Simulation summary

## orthorhombic Sc2CaS4 [No. 62]
HSE results
calculated smallest valence-to-conduction band separation at the same k-point: 2.26 eV
calculated band gap in the presence of spin-orbit coupling: 2.25 eV